Calculated properties

formula  space group  method  remark  result  lab value
Mn2ZnAl6Sb6Te3  R3  r2SCAN+rVV10  -  largest atomic moment 4.32 μB; magnetisation 0.00 T; lead of parallel spins over the best other order -48.4 meV per magnetic atom  -
Ga3AlN4 (gallium aluminum nitride)  P-43m  DFT-HSE06  -  calculated band gap 3.63 eV  Al0.25Ga0.75N (alloy, amorphous): optical gap 4.1 eV (film, from transmission cutoff near 300 nm, UV-visible transmission)
PrNdTe2  R-3m  r2SCAN+rVV10, for the best-conducting or the mean polarisation  above a zero of ε1 at 2.10 eV that is too damped to count  energy of the lowest plasmon for the best-conducting or the mean polarisation 10.32 eV  -
Bi4Si3O12  I-43d  DFT-r2SCAN  -  net moment 0.00 μB/atom  -
ZnGa2GeN4  I-4  DD-r2SCANH with spin-orbit coupling  -  excess of the least direct gap over the band gap by DD-r2SCANH 0.00 eV  -
AsOCl  P212121  r2SCAN+rVV10  -  net moment 0.00 μB/atom  -
Li3Cu3Mg15Ni16TaO38  R3  r2SCAN+U  -  energy of formation -2.05 eV/atom  -
Sc2SbTe  R-3m  r2SCAN+rVV10  -  bulk modulus 70 GPa  -
Ag2BeSiS4  I-4  DFT-r2SCAN  -  lattice thermal conductivity in its best direction at 300 K by the Boltzmann equation in r2SCAN 1.48 W/(m K)  -
Ti4N3 (titanium nitride)  Pm-3m  DFT-r2SCAN  -  volume 10.7 Å³/atom  -
Bi2SnS4 (bismuth tin sulfide)  Pnma  SCAN  -  energy of formation -0.34 eV/atom  -
Li3MgGe3O8  R-3m  DFT-r2SCAN  -  volume 9.6 Å³/atom  -